First-principles data

1. In₂PaVO₈ in Cmmm: r2SCAN E_above_hull 97 meV atom⁻¹, atomisation energy per atom 5.77 eV atom⁻¹, density 7.03 g/cm3, ΔE_f with SOC -2.560 eV atom⁻¹
2. C₁₁H₁₀O₃N₂S in Cm: r2SCAN+rVV10 electron effective mass m* 12.00 m₀
3. double perovskite La₂MnCrO₆: r2SCAN+U chromium 3d occupation number per atom 4.1, barycentre of the filled part of the Cr 3d band referenced to the valence band edge E_v -2.72 eV, oxygen 2p occupation number per atom 4.9, barycentre of the filled part of the O 2p band referenced to the valence band edge E_v -3.65 eV
4. As₂Te₅ in C2/m: r2SCAN+rVV10 DOS at E_F with SOC 0.04 per eV per atom
5. Y₂ZnIn₃ in Pmm2: r2SCAN bare intraband plasma frequency ħω_p 4.20 eV, minimum principal-axis bare plasma energy ħω_p,min 3.73 eV, lowest plasmon excitation energy 12.89 eV, solar energy absorption of an opaque layer 44 %, VLT (10 nm film) 19 %, energy width ΔE of the hyperbolic window 0.00 eV
6. KCu₃O(SO₄)₂Cl in Pnma: r2SCAN electron effective mass m* 10.00 m₀
7. Y4Pt3Cu in Pmm2: r2SCAN bare intraband plasma frequency ħω_p 4.27 eV, minimum principal-axis bare plasma energy ħω_p,min 2.92 eV, lowest plasmon excitation energy 12.21 eV, −Re(ε)/Im(ε) at a wavelength of 633 nm 0.20, solar energy absorption of an opaque layer 42 %, VLT (10 nm film) 37 %
8. CaTa2Ir2 in I4/mmm: r2SCAN ρ × λ (worst axis) 19.6 ×10⁻¹⁶ Ω m²